When HfVTaN₃ (P3m1) is calculated with PET-OMat-S (machine-learned potential), the average volume per atom is 10.5 A^3/atom.